DFT results

Fe7Ge4 (P-6m2) by r²SCAN → mean Bader basin volume (Fe) 11.4 Å³, mean Bader basin volume (Ge) 16.0 Å³
Ca₃NiGa₃ (C2/m) by r²SCAN → mean Bader basin volume (Ca) 15.5 Å³, mean Bader basin volume (Ni) 21.3 Å³, mean Bader basin volume (Ga) 31.0 Å³
CrAl₁₄ (P4₂/mnm) by r²SCAN → mean Bader basin volume (Cr) 16.6 Å³, mean Bader basin volume (Al) 15.8 Å³
HfZnGa (P6̄m2) by r²SCAN → mean Bader basin volume (Hf) 15.4 Å³, mean Bader basin volume (Zn) 16.1 Å³, mean Bader basin volume (Ga) 18.1 Å³
LaBi₃Ni₄O₁₂ (P1) by r2SCAN+U → mean Bader basin volume (La) 17.4 Å³, mean Bader basin volume (Bi) 14.5 Å³, mean Bader basin volume (Ni) 8.7 Å³, mean Bader basin volume (O) 11.7 Å³
La₃PdAg₃ (Imm2) by r²SCAN → mean Bader basin volume (La) 25.5 Å³, mean Bader basin volume (Pd) 24.9 Å³, mean Bader basin volume (Ag) 28.6 Å³
GdCrIrO₆ (P3̄1c) by r2SCAN+U → mean Bader basin volume (Gd) 14.9 Å³, mean Bader basin volume (Cr) 7.3 Å³, mean Bader basin volume (Ir) 10.8 Å³, mean Bader basin volume (O) 12.9 Å³
Y₂HfNbN₄ (P2/m) by r²SCAN → mean Bader basin volume (Y) 12.6 Å³, mean Bader basin volume (Hf) 11.0 Å³, mean Bader basin volume (Nb) 12.1 Å³, mean Bader basin volume (N) 13.1 Å³
K₃Er₂YS₆ (C2/m) by r2SCAN+rVV10 → mean Bader basin volume (K) 20.5 Å³, mean Bader basin volume (Er) 14.9 Å³, mean Bader basin volume (Y) 14.4 Å³, mean Bader basin volume (S) 32.5 Å³
EuNb₂O₆ (Pnma) by r²SCAN → mean Bader basin volume (Eu) 16.7 Å³, mean Bader basin volume (Nb) 9.2 Å³, mean Bader basin volume (O) 13.5 Å³
Ni3Ti-type ZrPd₃ by r²SCAN → mean Bader basin volume (Zr) 12.5 Å³, mean Bader basin volume (Pd) 17.2 Å³
SrCuBiAs (P4/nmm) by r2SCAN+rVV10 → mean Bader basin volume (Sr) 19.7 Å³, mean Bader basin volume (Cu) 14.3 Å³, mean Bader basin volume (Bi) 36.6 Å³, mean Bader basin volume (As) 28.9 Å³
Ti₂Mn₃Co (R3̄m) by r²SCAN → mean Bader basin volume (Ti) 11.8 Å³, mean Bader basin volume (Mn) 15.1 Å³, mean Bader basin volume (Co) 15.9 Å³
Ho(OH)₂Cl (P2₁/m) by r2SCAN+rVV10 → mean Bader basin volume (Ho) 13.0 Å³, mean Bader basin volume (O) 12.7 Å³, mean Bader basin volume (H) 2.1 Å³, mean Bader basin volume (Cl) 26.0 Å³
Y₂ZnIn₃ (P6₃/mmc) by r²SCAN → mean Bader basin volume (Y) 18.0 Å³, mean Bader basin volume (Zn) 20.7 Å³, mean Bader basin volume (In) 29.1 Å³
RaH2Br4 (Fdd2) by r2SCAN+rVV10 → mean Bader basin volume (Ra) 32.7 Å³, mean Bader basin volume (H) 4.0 Å³, mean Bader basin volume (Br) 37.8 Å³
Hf3Mo2Ga3 (P63/mcm) by r²SCAN → mean Bader basin volume (Hf) 16.6 Å³, mean Bader basin volume (Mo) 17.3 Å³, mean Bader basin volume (Ga) 18.5 Å³
Rb₂ReBr₅Cl (I4mm) by r2SCAN+rVV10 → mean Bader basin volume (Rb) 27.9 Å³, mean Bader basin volume (Re) 14.6 Å³, mean Bader basin volume (Br) 34.9 Å³, mean Bader basin volume (Cl) 31.1 Å³
Rb₂NaRhH₆ (P3̄m1) by r²SCAN → mean Bader basin volume (Rb) 30.2 Å³, mean Bader basin volume (Na) 10.8 Å³, mean Bader basin volume (Rh) 18.0 Å³, mean Bader basin volume (H) 12.8 Å³
Pd₃CrS₄ (P4̄3m) by r²SCAN → mean Bader basin volume (Pd) 20.6 Å³, mean Bader basin volume (Cr) 9.4 Å³, mean Bader basin volume (S) 25.7 Å³
CdFe(SO4)2 (C2/m) by r2SCAN+U → mean Bader basin volume (Cd) 14.3 Å³, mean Bader basin volume (Fe) 9.7 Å³, mean Bader basin volume (S) 3.5 Å³, mean Bader basin volume (O) 14.5 Å³
Sr₄Cu₃Ag (Pmm2) by r²SCAN → mean Bader basin volume (Sr) 23.8 Å³, mean Bader basin volume (Cu) 33.2 Å³, mean Bader basin volume (Ag) 38.1 Å³
Ag(O₂)F (Cmcm) by r2SCAN+rVV10 → mean Bader basin volume (Ag) 17.8 Å³, mean Bader basin volume (O) 11.0 Å³, mean Bader basin volume (F) 12.0 Å³
Ga₂Mo₃O₁₂ (gallium molybdate) (Pbcn) by r²SCAN → mean Bader basin volume (Ga) 6.7 Å³, mean Bader basin volume (Mo) 11.4 Å³, mean Bader basin volume (O) 17.3 Å³
KMn2Cr3Te8 (C2/m) by r2SCAN+rVV10 → mean Bader basin volume (K) 24.0 Å³, mean Bader basin volume (Mn) 13.0 Å³, mean Bader basin volume (Cr) 12.3 Å³, mean Bader basin volume (Te) 36.5 Å³
InPu₂F₈ (Cm) by r2SCAN+U → mean Bader basin volume (In) 26.8 Å³, mean Bader basin volume (Pu) 16.1 Å³, mean Bader basin volume (F) 14.3 Å³
RbNaB₂Br₈ (R3̄) by r2SCAN+rVV10 → mean Bader basin volume (Rb) 28.2 Å³, mean Bader basin volume (Na) 10.0 Å³, mean Bader basin volume (B) 4.5 Å³, mean Bader basin volume (Br) 36.2 Å³
Au₂ZnIn (P2₁/m) by r²SCAN → mean Bader basin volume (Au) 22.2 Å³, mean Bader basin volume (Zn) 12.4 Å³, mean Bader basin volume (In) 18.6 Å³
CeHf3N4 (R-3m) by r²SCAN → mean Bader basin volume (Ce) 17.8 Å³, mean Bader basin volume (Hf) 11.0 Å³, mean Bader basin volume (N) 12.4 Å³
C₁₃H₁₅ClO₇ (P1) by r2SCAN+rVV10 → mean Bader basin volume (C) 8.3 Å³, mean Bader basin volume (H) 4.8 Å³, mean Bader basin volume (O) 15.6 Å³, mean Bader basin volume (Cl) 29.0 Å³
Sr4Au5Ge2 (P2/m) by r²SCAN → mean Bader basin volume (Sr) 19.2 Å³, mean Bader basin volume (Au) 31.1 Å³, mean Bader basin volume (Ge) 25.8 Å³
BaGa₄Se₇ (BGSe) (Pc) by r2SCAN+rVV10 → mean Bader basin volume (Ba) 30.4 Å³, mean Bader basin volume (Ga) 14.2 Å³, mean Bader basin volume (Se) 32.4 Å³